Computed values

According to MACE-MPA-0 (machine-learned potential), substitutional P on the N site (site 2 of 3) in rhombohedral Hf3N7Zr4 [R3] (1 out of 14) has a substitution energy of 2.14 eV. At the PET-OMat-S (machine-learned potential) level, the (100) surface of HfFeNiSi2 [I-4m2] (5.5 Å film) shows a surface energy of 2.30 J/m2. According to HISS, a (100) slab of orthorhombic Co2NiSi2Ti [Pmn2_1] (t_film = 3.6 Å) has an electron affinity of 3.68 eV. At the PBEsol level, substitutional Sn on the Al site in orthorhombic AlAsGaN [Pmn2_1] (1 out of 8) shows a density of states within about 0.4 eV of the Fermi level of 0.119 states/eV per atom. At the HSE06 level, a (110) slab of wurtzite-derived Mg2N3Sb (t_film = 15.4 Å) shows a mean distance to the nearest neighbour of 1.982 Å, a distance between the film's outermost nuclei of 13.65 Å and a shortest distance between two atoms of 1.901 Å. According to PBEsol, monoclinic As2Ga3In2N3 [Cm] has a lowest optical phonon at the zone centre (negative if imaginary) of 51.03 cm⁻¹. According to HISS+SOC, a (11-20) slab of trigonal Sb2SeY3 [P-3m1] (t_film = 4.2 Å) has a density of states within about 0.2 eV of the Fermi level of 0.470 states/eV per atom. According to r2SCAN+rVV10, a neutral S self-interstitial in rhombohedral AgNi6S8 [R-3] (30-atom cell, μi = μi(pure element)) (remark: doubtful: it includes the strain energy of another functional's geometry) has a defect formation energy of 1.24 eV. At the HISS level, substitutional Fe on the As site in orthorhombic AsCu3S4 [Pmn2_1] (1 out of 4) shows a density of states within about 0.4 eV of the Fermi level of 0.115 states/eV per atom, a spin polarisation near the Fermi level of 72.20 %, a net spin moment of the cell of 3 μB and a largest spin moment on one atom of 3.869 μB. At the HSE06 level, a neutral Se-on-Sn antisite defect in rhombohedral S6Se2Sn3Ti [R-3m] (24 atoms/cell) shows a theoretical widest gap near the Fermi level of 1.070 eV and a theoretical gap between filled and empty levels of 1.070 eV. At the r2SCAN level, hexagonal Mo3NbS2Se6 [P-6m2] shows a density of states within about 0.4 eV of the Fermi level of 0.190 states/eV per atom. At the PBEsol level, trigonal Be8OSe7 [P3m1] shows a mean electron mass of 0.36 m_e.